* sphalerite (ZnS), temperature: 300: DFT-HSE06 c-axis lattice thermal conductivity at room temperature from the Boltzmann transport equation with HSE06 35.47 W/m·K [experimental value: thermal conductivity = 27 W/(m K) (cubic, single crystal, undoped)]
* RbCuO in I4/mmm, no. 139, temperature: 300: DFT-HSE06 c-axis lattice thermal conductivity at room temperature from the Boltzmann transport equation with HSE06 1.51 W/m·K
* Cu2Pt2O3 in I41/amd, no. 141, temperature: 300: DFT-HSE06 c-axis lattice thermal conductivity at room temperature from the Boltzmann transport equation with HSE06 27.44 W/m·K
* SrMoO4 in P21/c, temperature: 300: DFT-HSE06 c-axis lattice thermal conductivity at room temperature from the Boltzmann transport equation with HSE06 1.03 W/m·K [experimental value: SrMoO4 (scheelite, I41/a): thermal conductivity = 0.041 W/(cm K), or 4.1 W/(m K) (single crystal, along c)]
* Al2(CN2)3 in R-3c, no. 167, temperature: 300: DFT-HSE06 c-axis lattice thermal conductivity at room temperature from the Boltzmann transport equation with HSE06 17.12 W/m·K
* Al2Ti2GeO9 in C2/c, no. 15, temperature: 300: DFT-HSE06 c-axis lattice thermal conductivity at room temperature from the Boltzmann transport equation with HSE06 6.20 W/m·K
* LiBaN in Pnma, temperature: 300: DFT-HSE06 c-axis lattice thermal conductivity at room temperature from the Boltzmann transport equation with HSE06 1.67 W/m·K
* CaSnO3 in R-3, no. 148, temperature: 300: DFT-HSE06 c-axis lattice thermal conductivity at room temperature from the Boltzmann transport equation with HSE06 8.73 W/m·K [experimental value: CaSnO3 (Pnma): thermal conductivity = 0.03 W/(cm K) (ceramic, 337.4 K, sample density 5.08 g/cm3, water absorption 0.57%, longitudinal heat flow)]